First-principles data

Task: estimate the a thermal average over PBEsol's bands (fitted to HSE06's) result for scheelite-type barium molybdate (carriers: electrons) (remark: not converged).
Answer: conduction-band conductivity mass m*σ based on HSE06 band energies 2.908 m0